First-principles data

A Ga atom (bonded to 4 O; 2.91 Å from the defect) at an O vacancy holding one H (charge -1; as H on metal; the missing O was bonded to 2 In and 1 Ga; nearest metals Ga at 2.0 Å, In at 2.6 Å, In at 2.9 Å, Ga at 2.9 Å and Zn at 3.3 Å) in a-InGaZnO$_4$ at a low density of 5.53 g/cm³ was studied in DFT (r2SCAN) (remark: such values missed their lab check; a learned potential made the glass; metals trap two of the electrons, and in HSE06 such forms are almost never as stable as charge +1), where its ⁷¹Ga quadrupolar coupling constant C_Q equals 13.2 MHz and its η (EFG) equals 0.76. Within LAK on r2SCAN geometries, a Ga atom (with a share of the trapped electrons; neighbours O at 1.84, 1.86 and 1.99 Å; nearest metal Ga at 2.47 Å; 1.64 Å from the defect) at an O vacancy (charge 0; the missing O was bonded to 3 Ga; nearest metals Ga at 1.6 Å, Ga at 1.6 Å, Ga at 2.4 Å, Ga at 3.2 Å and Zn at 3.4 Å) in amorphous In-Ga-Zn oxide (In:Ga:Zn = 1:2:1) (remark: such values missed their lab check; a learned potential made the glass) is found to have a ⁷¹Ga quadrupolar coupling constant C_Q of 23.9 MHz and a η (EFG) of 0.55. Within r2SCAN with semicore states, a Ga atom (bonded to 4 O at 1.82 to 1.88 Å) in amorphous 2:3:1 indium-gallium-zinc oxide (pristine structure from quench run 2) (remark: such values missed their lab check; a learned potential made the glass) is found to have a ⁷¹Ga quadrupolar coupling constant C_Q of 17.0 MHz. A Ga atom (bonded to 4 O; 3.64 Å from the defect) at an O vacancy holding one H (charge +1; as H on metal; the missing O was bonded to 4 Ga; nearest metals Ga at 1.8 Å, Ga at 2.1 Å, Ga at 2.2 Å, Ga at 2.3 Å and Ga at 3.4 Å) in amorphous Ga$_2$O$_3$ was studied in LAK on r2SCAN geometries (remark: such values missed their lab check; a learned potential made the glass), where its ⁷¹Ga quadrupolar coupling constant C_Q equals -17.4 MHz. Within DFT (r2SCAN), a Ga atom (bonded to 4 O at 1.80 to 1.89 Å) (the higher in coupling of 2 such) in amorphous 2:2:1 indium-gallium-zinc oxide (pristine structure from quench run 2) (remark: such values missed their lab check; a learned potential made the glass) is found to have a ⁷¹Ga quadrupolar coupling constant C_Q of -19.5 MHz and a η (EFG) of 0.70. A Ga atom (bonded to 5 O; 3.67 Å from the defect) at an O vacancy (charge 0; the missing O was bonded to 1 In and 3 Ga; nearest metals Ga at 1.3 Å, In at 2.2 Å, Ga at 2.4 Å, Ga at 3.0 Å and In at 3.5 Å) in In-Ga-O in the amorphous phase (In:Ga at. ratio 1:5) was studied in HSE06 on r2SCAN geometries (remark: such values missed their lab check; a learned potential made the glass), where its ⁷¹Ga quadrupolar coupling constant C_Q equals -20.5 MHz. Within LAK on r2SCAN geometries, a Ga atom (bonded to 5 O; 3.86 Å from the defect) at interstitial H (charge -1; as a hydroxyl; nearest metals Ga at 2.4 Å, Ga at 2.4 Å, Ga at 2.5 Å, In at 2.7 Å and In at 2.9 Å) in amorphous 1:4:1 indium-gallium-zinc oxide (remark: such values missed their lab check; a learned potential made the glass; metals trap two of the electrons, and in HSE06 such forms are almost never as stable as charge +1; includes a lasting rearrangement of the glass) is found to have a ⁷¹Ga quadrupolar coupling constant C_Q of 9.8 MHz. Within HSE06 on r2SCAN geometries, a Ga atom (bonded to 4 O; 2.88 Å from the defect) at interstitial H (charge +1; as a hydroxyl; nearest metals Zn at 2.3 Å, Ga at 2.4 Å, Zn at 2.7 Å, In at 2.8 Å and Ga at 2.9 Å) in amorphous In-Ga-Zn oxide (In:Ga:Zn = 3:1:2) (remark: such values missed their lab check; a learned potential made the glass; the sign means little, as η is near 1) is found to have a ⁷¹Ga quadrupolar coupling constant C_Q of 12.7 MHz.